Computed values

Q: What does r2SCAN give for a hafnium dopant on a niobium site (Hf_Nb) in Ca₂LaNbO₆ [R3] (on 1 of 4 sublattice sites)?
A: The unit cell dimension a is 5.784 Å, the c-axis length is 15.00 Å, the average of the 6 shortest interatomic distances from the doping site is 2.103 Å and the relative change in volume per atom is 0.685 %.

Q: What does r2SCAN give for Fe₅Ga [Cmmm]?
A: The unit cell dimension a is 3.984 Å, the b-axis length is 11.92 Å, the c-axis length is 3.054 Å, the density is 7.990 g/cm³, the average distance from each atom to its closest neighbor is 2.488 Å and the min. internuclear distance is 2.477 Å.

Q: What does r2SCAN give for BaLaAu₄ [I-4m2]?
A: The unit cell dimension a is 4.258 Å, the c-axis length is 17.83 Å, the density is 10.93 g/cm³, the average distance from each atom to its closest neighbor is 2.916 Å and the min. internuclear distance is 2.711 Å.

Q: What does r2SCAN give for FeCo3B4 [Pm]?
A: The unit cell dimension a is 3.922 Å, the b-axis length is 3.012 Å and the c-axis length is 5.199 Å.

Q: What does PBEsol give for an oxygen dopant on a nitrogen site (O_N) in Cr₃PdN [Pm-3m] (12.5% O-doped) (remark: not the ground state; doubtful)?
A: The unit cell dimension a is 3.787 Å, the average of the 6 shortest interatomic distances from the doping site is 1.921 Å and the relative change in volume per atom is 0.073 %.

Task: estimate the r2SCAN result for Cd₄Zn₄SSe₇ [Pm].
Answer: unit cell dimension a 6.760 Å, b-axis length 4.114 Å and c-axis length 14.50 Å

Q: What does r2SCAN give for a germanium dopant on a phosphorus site (Ge_P) in Mg₃Pb₃P₂TeO₁₄ [P321] (on 1 of 4 sublattice sites)?
A: The unit cell dimension a is 8.429 Å, the c-axis length is 5.222 Å, the average of the 4 shortest interatomic distances from the doping site is 1.754 Å and the relative change in volume per atom is 0.190 %.

Q: What does r2SCAN give for a lanthanum dopant on a barium site (La_Ba) in cubic BaMoO₃ (on 1 of 8 sublattice sites)?
A: The unit cell dimension a is 4.033 Å, the average of the 12 shortest interatomic distances from the doping site is 2.784 Å and the relative change in volume per atom is -0.361 %.

Q: What does r2SCAN give for CuIn3P2S2 [P-4m2]?
A: The unit cell dimension a is 4.084 Å and the c-axis length is 11.25 Å.

Task: estimate the PBEsol result for a rhenium dopant on a lithium site (Re_Li) in Li₂O [Fm-3m] (on 1 of 32 sublattice sites).
Answer: unit cell dimension a 4.666 Å and relative change in volume per atom 5.727 %

Q: What does r2SCAN give for Cu₂MoO₅ [C2/m]?
A: The unit cell dimension a is 9.520 Å, the b-axis length is 6.466 Å and the c-axis length is 8.056 Å.

Q: What does r2SCAN+D3(BJ) give for a tin dopant on a silicon site (Sn_Si) in SiS₂ [P2₁/c] (on 1 of 12 sublattice sites)?
A: The unit cell dimension a is 6.213 Å, the b-axis length is 7.877 Å, the c-axis length is 5.888 Å, the average of the 4 shortest interatomic distances from the doping site is 2.398 Å and the relative change in volume per atom is 2.245 %.

Q: What does PBEsol give for Nb substituting for La in orthorhombic LaGaO3 [Pnma] (1 in 8)?
A: The unit cell dimension a is 5.495 Å, the b-axis length is 7.718 Å, the c-axis length is 5.488 Å, the average of the 8 shortest interatomic distances from the doping site is 2.407 Å and the relative change in volume per atom is -0.860 %.

Q: What does r2SCAN give for a manganese dopant on an aluminum site (Mn_Al) in AlB₂ [P6/mmm] (on 1 of 24 sublattice sites)?
A: The unit cell dimension a is 2.991 Å, the c-axis length is 3.266 Å, the average of the 12 shortest interatomic distances from the doping site is 2.393 Å and the relative change in volume per atom is -0.203 %.

Q: What does r2SCAN give for V13Pd3 [Amm2]?
A: The unit cell dimension a is 6.027 Å, the b-axis length is 8.517 Å and the c-axis length is 8.395 Å.

Task: estimate the r2SCAN result for KLi₂LuSb₂ [P-3m1].
Answer: unit cell dimension a 4.633 Å and c-axis length 8.629 Å

Q: What does HSE06 give for a chlorine dopant on a fluorine site (Cl_F) (2-fold site) in a sheet of PtOF₂ (on 1 of 16 sublattice sites)?
A: The unit cell dimension a is 4.940 Å, the b-axis length is 4.988 Å, the thickness between the outermost atoms is 5.755 Å, the average of the 2 shortest interatomic distances from the doping site is 2.272 Å and the relative change in area per atom is 1.373 %.

Q: What does HSE06 give for InGa₂Al₂P₅ [Cm]?
A: The unit cell dimension a is 13.01 Å, the b-axis length is 3.924 Å, the c-axis length is 9.625 Å, the density is 3.593 g/cm³, the average distance from each atom to its closest neighbor is 2.382 Å and the β (conventional cell) is 119.4 °.

Task: estimate the r2SCAN result for Hf₂S₃ [R-3].
Answer: unit cell dimension a 6.193 Å, c-axis length 18.32 Å, density 7.421 g/cm³, average distance from each atom to its closest neighbor 2.561 Å and min. internuclear distance 2.559 Å

Q: What does r2SCAN give for Bi substituting for Si (6-fold site) in Yb3Cu4Si4 [C2/m] (1 in 12)?
A: The unit cell dimension a is 7.784 Å, the b-axis length is 13.63 Å, the c-axis length is 4.168 Å, the average of the 6 shortest interatomic distances from the doping site is 2.777 Å and the relative change in volume per atom is 3.029 %.

Task: estimate the r2SCAN result for a titanium dopant on a niobium site (Ti_Nb) (next to 4 Ge, 4 Nb, 4 Ni and 1 Si) in Nb₂Ni₂GeSi [P4mm] (on 1 of 8 sublattice sites).
Answer: unit cell dimension a 3.588 Å, c-axis length 6.446 Å, average of the 13 shortest interatomic distances from the doping site 2.899 Å and relative change in volume per atom -0.288 %

Task: estimate the r2SCAN result for In₂CuMnS₄ [I-42m].
Answer: unit cell dimension a 5.727 Å and c-axis length 11.20 Å

Q: What does r2SCAN give for Y₄LuP₅ [I4/m]?
A: The unit cell dimension a is 8.937 Å, the c-axis length is 5.653 Å, the density is 5.043 g/cm³, the average distance from each atom to its closest neighbor is 2.809 Å and the mean separation ⟨d⟩ between yttrium and its 6 closest neighbors is 2.831 Å.

Q: What does r2SCAN give for a titanium dopant on a vanadium site (Ti_V) (site 1 of 2) in Zr₃V₃C [Fd-3m] (on 1 of 12 sublattice sites)?
A: The unit cell dimension a is 12.26 Å, the average of the 6 shortest interatomic distances from the doping site is 2.706 Å and the relative change in volume per atom is 0.986 %.